Compound  Space group  System  Functional  Remark  Result
YMgAlSe4  Imma  V on Mg's site  r2SCAN+rVV10 with HSE06 band edges  further charges may be stable  unpaired electron count at charge +2 1; unpaired electron count at charge +1 2; unpaired electron count at charge 0 3
hexagonal rubidium magnesium fluoride  -  Cl_F, site 6h at 0.52 0.04 0.25  r2SCAN with HSE06 band edges  -  unpaired electron count at charge +2 0.00; unpaired electron count at charge +1 1; unpaired electron count at charge 0 0.00
ordered MgSiAs₁.₅P₀.₅  C2  v_Mg  r2SCAN with HSE06 band edges  further charges may be stable  unpaired electron count at charge +2 0.00; unpaired electron count at charge 0 0.00; unpaired electron count at charge -1 1; unpaired electron count at charge -2 0.00
Bi₂AsS₂  C2/m  v_As  r2SCAN+rVV10 with HSE06 band edges  -  unpaired electron count at charge +1 0.00; unpaired electron count at charge 0 1; unpaired electron count at charge -1 0.00
RbZn₂(BO₃)Cl₂  R32  Be_B  r2SCAN with HSE06 band edges  further charges may be stable  unpaired electron count at charge 0 1; unpaired electron count at charge -1 0.00
CsLiHgTe₂ (cesium lithium mercury telluride)  I-4m2  v_Hg  r2SCAN+rVV10 with HSE06 band edges  further charges may be stable  unpaired electron count at charge +2 0.00; unpaired electron count at charge 0 0.00; unpaired electron count at charge -1 1; unpaired electron count at charge -2 0.00
Ca3InP3  Pnma  Ca vacancy, site 4c at 0.27 0.25 0.29  r2SCAN with HSE06 band edges  further charges may be stable  unpaired electron count at charge +2 0.00; unpaired electron count at charge -1 1; unpaired electron count at charge -2 0.00
lithium ditungstate  P-1  Ta_W, site 2i at 0.19 0.95 0.84  r2SCAN with HSE06 band edges  further charges may be stable  unpaired electron count at charge +2 1; unpaired electron count at charge +1 0.00; unpaired electron count at charge -1 0.00
baddeleyite-type tantalum oxynitride  -  Taᵢ  r2SCAN with HSE06 band edges  further charges may be stable  unpaired electron count at charge +5 0.00; unpaired electron count at charge +4 1; unpaired electron count at charge +3 0.00; unpaired electron count at charge +2 1; unpaired electron count at charge +1 0.00
coesite (silicon dioxide)  -  As_Si, site 8f at 0.22 0.41 0.46  r2SCAN with HSE06 band edges  -  unpaired electron count at charge +1 0.00; unpaired electron count at charge 0 1; unpaired electron count at charge -1 0.00
zinc blende magnesium selenide  F-43m  Al_Mg  r2SCAN+rVV10 with HSE06 band edges  further charges may be stable  unpaired electron count at charge +1 0.00; unpaired electron count at charge 0 1
La4N2Se3  C2/c  C on N's site  r2SCAN+rVV10 with HSE06 band edges  -  unpaired electron count at charge +3 0.00; unpaired electron count at charge +2 1; unpaired electron count at charge +1 0.00; unpaired electron count at charge -1 0.00
TaI₂Cl₂  Immm  v_Ta  r2SCAN+rVV10 with HSE06 band edges  -  unpaired electron count at charge +1 0.00; unpaired electron count at charge 0 1; unpaired electron count at charge -1 0.00; unpaired electron count at charge -2 1
SrGa12O19  P63/mmc  Ga vacancy, site 2a at 0 0 0  r2SCAN with HSE06 band edges  further charges may be stable; By its imaginary polar vibration the perfect crystal would distort at 0 K, and these numbers are for the undistorted form  unpaired electron count at charge +1 0.00; unpaired electron count at charge -1 0.00; unpaired electron count at charge -2 1; unpaired electron count at charge -3 0.00
Sr₂ZnO₃ (strontium zinc oxide)  Pnma  v_Zn  r2SCAN with HSE06 band edges  further charges may be stable  unpaired electron count at charge +2 0.00; unpaired electron count at charge +1 1; unpaired electron count at charge -1 1; unpaired electron count at charge -2 0.00
calcite-type scandium borate  -  Be_B  r2SCAN with HSE06 band edges  further charges may be stable  unpaired electron count at charge 0 1; unpaired electron count at charge -1 0.00
pyrochlore Sc2Si2O7  Fd-3m  O vacancy, site 48f at 0.43 0.12 0.12  r2SCAN with HSE06 band edges  further charges may be stable  unpaired electron count at charge +2 0.00; unpaired electron count at charge +1 1; unpaired electron count at charge 0 0.00
β-silicon nitride  -  Siᵢ  r2SCAN with HSE06 band edges  further charges may be stable  unpaired electron count at charge +3 1; unpaired electron count at charge +2 0.00; unpaired electron count at charge +1 1; unpaired electron count at charge -1 1; unpaired electron count at charge -2 0.00; unpaired electron count at charge -3 1
BiCu₃S₃ (bismuth copper sulfide)  P2₁2₁2₁  N_S, site 4a at 0.1 0.83 0.06  r2SCAN with HSE06 band edges  -  unpaired electron count at charge 0 1; unpaired electron count at charge -1 0.00
Ba₂InGaO₅ (barium indium gallium oxide)  Imma  v_In  r2SCAN with HSE06 band edges  -  unpaired electron count at charge +2 1; unpaired electron count at charge 0 1; unpaired electron count at charge -2 1; unpaired electron count at charge -3 0.00
YCuW2O8  P-1  N on O's site, site 2i at 0.46 0.3 0.52  r2SCAN with HSE06 band edges  further charges may be stable  unpaired electron count at charge 0 1; unpaired electron count at charge -1 0.00
Rb₂AgAs₃Se₆  P2₁/c  v_Ag  r2SCAN+rVV10 with HSE06 band edges  further charges may be stable  unpaired electron count at charge 0 1; unpaired electron count at charge -1 0.00
Sr3W2O9  C2/c  interstitial W  r2SCAN with HSE06 band edges  further charges may be stable  unpaired electron count at charge +6 0.00; unpaired electron count at charge +5 1; unpaired electron count at charge +4 0.00; unpaired electron count at charge +2 0.00; unpaired electron count at charge +1 1; unpaired electron count at charge 0 2
ordered AgAlSe₀.₅S₁.₅  C2  Se_Al  r2SCAN with HSE06 band edges  -  unpaired electron count at charge +1 0.00; unpaired electron count at charge 0 1; unpaired electron count at charge -1 0.00; unpaired electron count at charge -2 1; unpaired electron count at charge -3 0.00
AgZnGaTe₃ (silver zinc gallium telluride)  Cm  vanadium substitutional on Zn  r2SCAN+rVV10 with HSE06 band edges  -  unpaired electron count at charge +1 2; unpaired electron count at charge 0 3
molybdenum(VI) oxide  P6₃/m  N_O, site 6h at 0.5 0.42 0.25  r2SCAN with HSE06 band edges  further charges may be stable  unpaired electron count at charge +3 0.00; unpaired electron count at charge +2 1; unpaired electron count at charge +1 0.00; unpaired electron count at charge -1 0.00
AuAsO4  C2/c  Ce on Au's site  r2SCAN with HSE06 band edges  further charges may be stable  unpaired electron count at charge +1 0.00; unpaired electron count at charge 0 1; unpaired electron count at charge -2 1
Dy₃CuGeSe₇  P6₃  v_Cu  r2SCAN with HSE06 band edges  further charges may be stable  unpaired electron count at charge 0 1; unpaired electron count at charge -1 0.00
MgGeTeO₆  P-31c  v_Te  r2SCAN with HSE06 band edges  further charges may be stable  unpaired electron count at charge +3 1; unpaired electron count at charge +2 2; unpaired electron count at charge +1 1; unpaired electron count at charge 0 0.00; unpaired electron count at charge -2 2; unpaired electron count at charge -4 2
ZnSc₂O₄ spinel  -  N_O  r2SCAN with HSE06 band edges  -  unpaired electron count at charge +1 2; unpaired electron count at charge 0 1; unpaired electron count at charge -1 0.00
cerussite (lead carbonate)  -  N_O, site 4c at 0.1 0.25 0.59  r2SCAN with HSE06 band edges  -  unpaired electron count at charge +1 0.00; unpaired electron count at charge 0 1; unpaired electron count at charge -1 0.00
NaW₂O₅(AsO₄)  P2₁2₁2₁  Wᵢ  r2SCAN with HSE06 band edges  further charges may be stable  unpaired electron count at charge +6 0.00; unpaired electron count at charge +5 1